Compound, Symmetry, Theory, Result
HoVO3, P21/c, r²SCAN+U, nearest neighbours (V–O) 1.97 Å; nearest neighbours (Ho–O) 2.23 Å
C₁₂H₆KN₄O₂S, "P2₁/m, #11", r²SCAN+rVV10, nearest neighbours (C–H) 1.08 Å; nearest neighbours (C–N) 1.33 Å; nearest neighbours (C–C) 1.37 Å; nearest neighbours (O–S) 1.46 Å; nearest neighbours (K–O) 2.73 Å
La2ZnAl2, C2/m, r²SCAN, nearest neighbours (Zn–Al) 2.62 Å; nearest neighbours (La–Al) 3.24 Å
Ba₅Sb, "P4/mmm, #123", r²SCAN, nearest neighbours (Ba–Ba) 3.55 Å; nearest neighbours (Ba–Sb) 3.57 Å
NaLi2HgF8, P2/m, r²SCAN, nearest neighbours (F–F) 1.94 Å; nearest neighbours (Li–F) 1.98 Å; nearest neighbours (Hg–F) 2.08 Å; nearest neighbours (Na–F) 2.25 Å